{"formula": "In₂S₃ (indium sulphide)", "sg": "R3̄c", "xc": "PET-MAD-S 1.6+D3(BJ) (machine-learned potential)", "wavenumber of the lowest-lying optical phonon at the Brillouin zone centre (negative if imaginary) [cm-1]": 64.51}
{"formula": "SnCd₂SiP₄", "sg": "I4̄2m", "case": "lattice fixed to that of Cd₂SnSiAs₄", "xc": "DFT-r2SCAN", "wavenumber of the lowest-lying optical phonon at the Brillouin zone centre (negative if imaginary) [cm-1]": 65.31}
{"formula": "hexagonal diamond Sn", "sg": "P63/mmc", "case": "-1.5% biaxial strain in the (0001) plane", "xc": "DFT-r2SCAN", "wavenumber of the lowest-lying optical phonon at the Brillouin zone centre (negative if imaginary) [cm-1]": 29.01}
{"formula": "LiInS₂ (lithium indium sulfide)", "sg": "Pmn2₁", "experiment": "LiInS2 (Pna21): thermal conductivity = 0.076 W/(cm K), or 7.6 W/(m K)", "xc": "DFT-PBEsol", "wavenumber of the lowest-lying optical phonon at the Brillouin zone centre (negative if imaginary) [cm-1]": 59.31, "average lattice thermal conductivity at 300 K [W/m·K]": 5.113, "directionally averaged lattice thermal conductivity at 300 K without isotope scattering [W/m·K]": 5.145}
{"formula": "MgLa2GeO6", "sg": "R-3", "xc": "DFT-r2SCAN", "wavenumber of the lowest-lying optical phonon at the Brillouin zone centre (negative if imaginary) [cm-1]": 42.48, "average high-frequency dielectric constant": 4.383, "n_avg (long-wavelength limit, mean over directions)": 2.094}
{"formula": "AlPtTi", "sg": "P6₃/mmc", "case": "-1.2% axial strain in the [112̄0] direction", "xc": "PET-MAD-S 1.6 (machine-learned potential)", "wavenumber of the lowest-lying optical phonon at the Brillouin zone centre (negative if imaginary) [cm-1]": 82.05}
{"formula": "MoWGe4", "sg": "Cmmm", "xc": "DFT-PBEsol", "wavenumber of the lowest-lying optical phonon at the Brillouin zone centre (negative if imaginary) [cm-1]": 124.4}
{"formula": "Pt₁₀RhIr", "sg": "C2/m", "xc": "PET-MAD-S 1.6 (machine-learned potential)", "wavenumber of the lowest-lying optical phonon at the Brillouin zone centre (negative if imaginary) [cm-1]": 78.88}